Calculated properties

Tl2Te3 (C2/c) | r2SCAN meta-GGA | density: 7.56 g/cm³ | energy above competing phases: -6 meV/atom | cohesive energy: 2.43 eV/atom [measured: Tl2Te3 (monoclinic, Cc): density = 7.988 g/cm³ (X-ray density, X-ray diffraction)]